First-principles data

BaAgAuSn2 (I-4m2, No. 119)
functional: r2SCAN meta-GGA
heat of formation: -0.52 eV/atom